Simulation summary

At the N12-SX level, Ca2Ir4LiSi3 [P-4m2] shows a density of states N(E) averaged over approximately EF ± 0.2 eV of 0.234 states/eV per atom.
At the HSE06 hybrid DFT level, NaLiGaSbS4 [P2/m] shows a ΔHf of -0.77 eV/atom.
At the PET-MAD-S 1.6 (machine-learned potential) level, Sn4Cd4SeSTe6 [P-1] shows a frequency of the lowest Γ-point optical mode (negative values denote imaginary frequencies) of -45.79 cm-1.
According to PBEsol+DMFT, HfTi2Zn3 [P4/mmm] has a largest screened d-shell local moment in the paramagnetic phase of 0.185 μB, a max. instantaneous d moment of 1.739 μB and a quasiparticle mass renormalisation of 1.198.
At the DFT (PBEsol) level, Ga2Al4P5As [P3m1] shows a ΔHf of -0.49 eV/atom.
At the DFT (PBEsol) level, Sr4Pd2Au [R-3m] (R-3m ordered phase, 100% dissimilar pairs) shows a calculated band gap of 0.00 eV.
At the r2SCAN meta-GGA level, Ni2PdAl [P4/mmm] shows a longitudinal wave velocity of the polycrystalline aggregate of 6.029 km s⁻¹, a polycrystalline transverse sound velocity of 3.206 km s⁻¹ and a Debye temperature derived from elastic moduli of 463.1 K.
According to HSE06 hybrid DFT, Fe2NiPtGe8 [Immm] (at the lattice parameters of Fe2CoNiGe8) has a density of states N(E) averaged over approximately EF ± 0.4 eV of 0.145 states/eV per atom, a near-EF spin polarization of 43.52 % and a maximum atom-resolved spin moment of 1.407 μB.